Task: estimate the PBEsol result for ordered Si₀.₅Ge₀.₃₇₅Sn₀.₁₂₅ [Cm] (ε_biax = -1% in the (001) plane).
Answer: lattice parameter a 14.17 angstrom, cell parameter along the b axis 3.964 angstrom, c lattice constant 6.573 angstrom, volumetric mass density 4.056 g/cm3, average distance from each atom to its closest neighbor 2.394 angstrom and d_min(Ge–first shell) 2.356 angstrom

Q: What does PET-MAD-S 1.6 (machine-learned potential) give for ScWN₃ [Pmc2₁] (remark: without LO-TO splitting)?
A: The maximum zone-center phonon frequency (no LO-TO splitting) is 921 cm⁻¹.

Q: What does HSEsol give for Tl₂Ga₂AlN₅ [R3m]?
A: The V/N is 13.0 Å3/atom.

Q: What does MACE-MPA-0 (machine-learned potential) give for InCu₃ [P-6m2]?
A: The V/N is 15.4 Å3/atom.

Task: estimate the HSE06 result for B2 RuAl (+1.5% shear, axes [001] and [110]).
Answer: lowest ω_opt(Γ) (< 0 if imaginary) 306.9 cm⁻¹

Task: estimate the HSE06 result for MgPt₂In [P4/mmm].
Answer: lowest ω_opt(Γ) (< 0 if imaginary) 90.29 cm⁻¹

Task: estimate the PBEsol result for Au₂ZnSnS₄ [I-42m] (lattice fixed to that of Ag₂ZnSnS₄).
Answer: lowest ω_opt(Γ) (< 0 if imaginary) -37.32 cm⁻¹

Task: estimate the HSE06 result for RhCu [P4/nmm] (remark: doubtful: it includes the strain energy of another functional's geometry).
Answer: formation energy per atom 0.03 eV/atom